formula	symmetry	system	theory	d_min(Pd–Si), q = +1 [angstrom]	off-center distance of the Pd dopant, charge state +1 [angstrom]	d_min(Pd–Si), q = 0 [angstrom]	off-center distance of the Pd dopant, charge state 0 [angstrom]	d_min(Pd–Si), q = -1 [angstrom]	off-center distance of the Pd dopant, charge state -1 [angstrom]
GeSi3	P-4m2	Pd on Ge's site, an ordered alloy	r2SCAN meta-GGA	2.36	0.06	2.34	0.05	2.33	0.03